DFT results

Nb2MoZn intermetallic (space group P4/mmm, #123), [110] axis strained uniaxially by -0.75%
functional: HSE06 hybrid DFT
remark: doubtful
Fermi velocity averaged over the Fermi surface: 5.131 10⁵ m/s